[DFT (r2SCAN)] La2Pd4PtAu3Ag2 (Pm): volume per atom = 19.2 Å3/atom
[DFT (PBEsol)] sodium hexafluorostannate (No. 162): lowest Γ-point phonon frequency excluding acoustic modes (imaginary reported as negative) = 66.23 cm⁻¹, direction-averaged optical dielectric constant = 2.038, direction-averaged n(0) = 1.428, linear birefringence (e-ray index minus o-ray index) = 0.004
[GAM] ScCuSe2 (P-421m), on the lattice of ScCuS2 (remark: without LO-TO splitting): highest optical phonon frequency at Γ = 263 cm⁻¹
[DFT (r2SCAN)] anticotunnite lithium oxide, -1.2% biaxial strain in the (001) plane: unit-cell edge length a = 4.994 Å, lattice constant b = 3.053 Å, unit-cell parameter c = 5.846 Å, mass density = 2.227 g/cm3, average nearest-neighbor distance = 1.935 Å, shortest Li–X distance (X in the first shell) = 1.929 Å; vs lab value: unstrained Li2O (fluorite, Fm-3m): density = 2.01 g/cm³ (X-ray)